First-principles data

According to DFT-r2SCAN, HfNbO4 (I41md) has an average on-site IFC (Hf) of 315 N/m, an average on-site IFC (Nb) of 301 N/m and an average on-site IFC (O) of 187 N/m.
At the DFT-r2SCAN level, BaLaCuO4 (I4mm) shows an average on-site IFC (Ba) of 139 N/m, an average on-site IFC (La) of 164 N/m, an average on-site IFC (Cu) of 269 N/m and an average on-site IFC (O) of 121 N/m.
According to r2SCAN+rVV10, Ba2Sn3S8 (C2/m) has an average on-site IFC (Ba) of 77 N/m, an average on-site IFC (Sn) of 169 N/m and an average on-site IFC (S) of 108 N/m.
According to DFT-r2SCAN, SrB2C2 (I4/mcm) has an average on-site IFC (Sr) of 115 N/m, an average on-site IFC (B) of 392 N/m and an average on-site IFC (C) of 404 N/m.
At the DFT-r2SCAN level, Nb2V2C3 (C2/m) shows an average on-site IFC (Nb) of 265 N/m, an average on-site IFC (V) of 287 N/m and an average on-site IFC (C) of 278 N/m.
According to r2SCAN+rVV10, arsenic pentasulfide (C2/c) has an average on-site IFC (As) of 174 N/m and an average on-site IFC (S) of 135 N/m.
At the r2SCAN+rVV10 level, NaAlTe2 (I4/mcm) shows an average on-site IFC (Na) of 13 N/m, an average on-site IFC (Al) of 131 N/m and an average on-site IFC (Te) of 95 N/m.
According to DFT-r2SCAN, Ag2FeSiS4 (Pc) has an average on-site IFC (Ag) of 45 N/m, an average on-site IFC (Fe) of 121 N/m, an average on-site IFC (Si) of 280 N/m and an average on-site IFC (S) of 153 N/m.